Simulation summary

Within RPBE, C diffusion along the coincidence-site-lattice interface between Cu(111) and Ta-terminated WC-structured TaN(0001) (matched at 4:3 surface cells, rotated by 30°, TaN strained by -0.6% and -0.6%) (remark: the same calculation in r2SCAN missed its lab check; an idealized interface; some host atoms leave their sites in the lowest form) is found to have an energy of the C interstitial relative to the lowest-energy C configuration there of 0.00 eV.
Within r2SCAN, interfacial diffusion of C at the Cu(111)/Ti(0001) coincidence interface (matched at 4:3 surface cells, rotated by 30°, Ti strained by -0.6% and -0.6%) (remark: this method missed its lab check; an idealized interface; the defect probably lies lower away from the interface) is found to have an energy of the C interstitial relative to the lowest-energy C configuration there of 0.00 eV.